Calculated properties

Within r2SCAN+D3(BJ)-ATM, a neutral vacant Ce site in CeO₂ in I4₁/amd, No. 141 (in the cerium-rich limit, using a cell of 30 atoms) (remark: doubtful: it includes the strain energy of another functional's geometry) is found to have a formation energy of 18.25 eV. Within DFT-PBEsol, a neutral vacant B site in CrB-type NiB (in the boron-rich limit, using a cell of 24 atoms) is found to have a formation energy of 0.25 eV. A neutral vacant In site (site 2 of 2) in In₂Al₃As₅ in Cm, No. 8 (30-atom supercell, referenced to the pure elements) was studied in PET-OMat-S+D3(BJ) (machine-learned potential), where its formation energy equals 2.84 eV. A neutral O interstitial in wurtzite MgO (in the magnesium-rich limit, using a cell of 36 atoms) was studied in DFT-PBEsol (remark: doubtful: it includes the strain energy of another functional's geometry), where its formation energy equals 6.61 eV. A neutral S vacancy (site 2 of 4) in MgS in P63mc (48-atom cell, Mg-rich) was studied in DFT-PBE (remark: doubtful: it includes the strain energy of another functional's geometry), where its formation energy equals 1.18 eV. Within PBE+D3(BJ), a neutral Br-on-Cl antisite defect (site 5 of 6) in Ru₂Cl₃Br₃ in Pm, No. 6 (32-atom supercell, referenced to the pure elements) is found to have a formation energy of 0.18 eV. Within DFT (LDA), a neutral vacant Se site in rock-salt MgSe (in the selenium-rich limit, using a cell of 54 atoms) (remark: doubtful: it includes the strain energy of another functional's geometry) is found to have a formation energy of 4.26 eV. A neutral vacant As site (next to 2 Al and 2 In) in In₂AlAs₃ in I-4m2, No. 119 (30-atom supercell, referenced to the pure elements) was studied in PBE+D3(BJ) (remark: doubtful: it includes the strain energy of another functional's geometry), where its formation energy equals 3.16 eV. Within PET-MAD-S 1.6 (machine-learned potential), a neutral vacant N site (site 4 of 5) in Ta₂W₂MoN₅ in P3m1, No. 156 (40-atom supercell, referenced to the pure elements) is found to have a formation energy of 1.79 eV. A neutral interstitial Li atom in Sc₅InN₆ in P-3m1, No. 164 (36-atom supercell, referenced to the pure elements) was studied in DFT-PBEsol (remark: doubtful), where its formation energy equals 2.13 eV. A neutral Si vacancy (site 1 of 2) in MgZnSi2N4 in Pc (32-atom cell, from the pure elements) was studied in DFT (LDA) (remark: doubtful: it includes the strain energy of another functional's geometry), where its formation energy equals 12.33 eV. Within PET-OMat-S (machine-learned potential), a neutral N-on-C antisite in Ti2CN in R-3m (28-atom cell, from the pure elements) is found to have a formation energy of -1.74 eV. A neutral N vacancy in Ga2NAs in P3m1 (36-atom cell, from the pure elements) was studied in DFT (LDA) (remark: doubtful: it includes the strain energy of another functional's geometry), where its formation energy equals 0.74 eV. Within DFT-PBEsol, a neutral Tl vacancy in RbTl2Bi in I4/mmm (under -0.8% of biaxial strain in the (001) plane, 32-atom cell, from the pure elements) is found to have a formation energy of 0.32 eV. A neutral S vacancy (site 1 of 4) in Mo3SnS8 in P-6m2 (36-atom cell, from the pure elements) was studied in PET-OMAD-S (machine-learned potential) (remark: doubtful: it includes the strain energy of another functional's geometry), where its formation energy equals 3.19 eV. Within DFT-r2SCAN, a neutral vacant W site in TiW in Pm-3m, No. 221 (in the titanium-rich limit, using a cell of 32 atoms) is found to have a formation energy of 1.86 eV. A neutral Mo-on-Te antisite (site 4 of 4) in WMo3Te8 in P-6m2 (36-atom cell, from the pure elements) was studied in DFT-r2SCAN (remark: doubtful: it includes the strain energy of another functional's geometry), where its formation energy equals 4.23 eV. A neutral vacant Mg site in MgRuN₂ in R3m, No. 160 (28-atom supercell, referenced to the pure elements) was studied in DFT-r2SCAN, where its formation energy equals 3.46 eV. Within DFT-PBE, a neutral N interstitial in Sc2InN3 in P-3m1 (under +3% of biaxial strain in the (0001) plane ({111} on the underlying cubic axes), 24-atom cell, from the pure elements) (remark: doubtful: it includes the strain energy of another functional's geometry) is found to have a formation energy of 3.72 eV. Within DFT-PBE, a neutral vacant Co site in Fe₇Co in I4/mmm, No. 139 (biaxially strained by -2.4% in the (001) plane, supercell of 32 atoms, cobalt-rich) (remark: doubtful: it includes the strain energy of another functional's geometry) is found to have a formation energy of 1.81 eV. Within PET-MAD-S 1.6 (machine-learned potential), a neutral Te-on-Pt antisite (next to 5 Se and 1 Te) in Pt3TeSe5 in Cm (27-atom cell, from the pure elements) (remark: doubtful: it includes the strain energy of another functional's geometry) is found to have a formation energy of 2.20 eV. A neutral interstitial C atom in PtCuAl₄ in R-3m, No. 166 (24-atom supercell, referenced to the pure elements) was studied in optB86b-vdW (remark: doubtful: it includes the strain energy of another functional's geometry), where its formation energy equals 2.45 eV. A neutral vacant Nb site in NbMoRu₆ in P4/mmm, No. 123 ((001) biaxial strain ε = +2%, 32-atom cell, relative to the pure elements) was studied in PET-OMAD-S (machine-learned potential), where its formation energy equals 4.84 eV. Within PBE+D3(BJ), a neutral interstitial F atom in SiC in Cmmm, No. 65 (in the carbon-rich limit, using a cell of 28 atoms) is found to have a formation energy of -1.70 eV. Within r2SCAN+D4, a neutral Ga interstitial in In₂Ga₅AlN₈ in Pm, No. 6 (32-atom supercell, referenced to the pure elements) (remark: doubtful: it includes the strain energy of another functional's geometry) is found to have a formation energy of 6.04 eV. A neutral vacant Al site in B2 AlIr in Pm-3m, No. 221 (in the iridium-rich limit, using a cell of 32 atoms) was studied in DFT-r2SCAN, where its formation energy equals -0.16 eV. Within PBE+D4, a neutral As-on-Al antisite defect (site 2 of 2) in Al₂BAs₃ in P3m1, No. 156 (24-atom supercell, referenced to the pure elements) (remark: doubtful: it includes the strain energy of another functional's geometry) is found to have a formation energy of 2.16 eV. Within MACE-MPA-0 (machine-learned potential), a neutral interstitial O atom in cubic Ti₂C (in the carbon-rich limit, using a cell of 24 atoms) is found to have a formation energy of -5.86 eV. Within spline MEAM (force field), the neutral vacancy (14-fold site) in omega-phase Ti (36-atom supercell, referenced to the pure elements) is found to have a formation energy of 2.80 eV. A neutral interstitial B atom in ε-ZrH₂ (in the hydrogen-rich limit, using a cell of 24 atoms) was studied in DFT-r2SCAN, where its formation energy equals 1.76 eV. Within DFT-PBE, the neutral vacancy in hcp Cu (36-atom supercell, referenced to the pure elements) (remark: doubtful) is found to have a formation energy of 0.97 eV. In the lab, Cu (Fm-3m) shows a vacancy formation energy of 1.17 eV (formation entropy assumed 1.5k, dilatometry and X-ray diffraction). A neutral vacant O site (site 3 of 4) in Mg₄GeSiO₈ in P3m1, No. 156 (28-atom supercell, referenced to the pure elements) was studied in revPBE+D3 (remark: doubtful: it includes the strain energy of another functional's geometry), where its formation energy equals 6.04 eV.